First-principles data

[PBEsol] CaMgSb (I4/mmm), -2% uniaxial deformation along [001]: mean density of states in a window of roughly ±0.2 eV centred on E_F = 0.259 states/eV per atom, strain energy per atom = 3.261 meV per atom, longitudinal stress in uniaxial tension (+) or compression (−) = -1.990 GPa
[r2SCAN] C40 vanadium disilicide (P6_222), biaxially strained by +0.5% in the (11-20) plane: mean density of states in a window of roughly ±0.2 eV centred on E_F = 0.552 states/eV per atom, strain energy per atom = 0.940 meV per atom, average in-plane stress (σ_xx + σ_yy)/2 (tensile > 0) = 2.401 GPa
[AM05+U] gadolinium dicarbide (C2/c): mean density of states in a window of roughly ±0.2 eV centred on E_F = 0.258 states/eV per atom, spin polarization near the Fermi level = -1.08 %, highest spin magnetic moment among all atomic sites = 6.880 Bohr magnetons
[r2SCAN] RuPd3 (Pm-3m): mean density of states in a window of roughly ±0.2 eV centred on E_F = 1.470 states/eV per atom
[HSE06] Ni5PdGe3 (Amm2) (remark: doubtful: it relaxed to a cell whose proportions differ from the given one's by over 8%): mean density of states in a window of roughly ±0.2 eV centred on E_F = 0.193 states/eV per atom
[r2SCAN] Hg2BeTe3 (I4/mmm): mean density of states in a window of roughly ±0.2 eV centred on E_F = 0.465 states/eV per atom
[r2SCAN] NiRh2Ge3 (P-3m1): mean density of states in a window of roughly ±0.2 eV centred on E_F = 0.487 states/eV per atom
[r2SCAN] PdAl2 (Fm-3m), at 4 GPa: mean density of states in a window of roughly ±0.2 eV centred on E_F = 0.360 states/eV per atom, Fermi velocity averaged over the Fermi surface = 11.18 10⁵ m/s
[r2SCAN] Sc2NiGa (P4/mmm): mean density of states in a window of roughly ±0.2 eV centred on E_F = 0.551 states/eV per atom, Fermi velocity averaged over the Fermi surface = 4.230 10⁵ m/s
[r2SCAN] Ru4IrNi (P3m1): mean density of states in a window of roughly ±0.2 eV centred on E_F = 0.912 states/eV per atom
[r²SCAN+rVV10] Rh4NiPt5 (P3m1): mean density of states in a window of roughly ±0.2 eV centred on E_F = 1.173 states/eV per atom, spin polarization near the Fermi level = -11.85 %, highest spin magnetic moment among all atomic sites = 1.322 Bohr magnetons
[PBEsol] PdCuSn4 (P4/mmm): mean density of states in a window of roughly ±0.2 eV centred on E_F = 0.347 states/eV per atom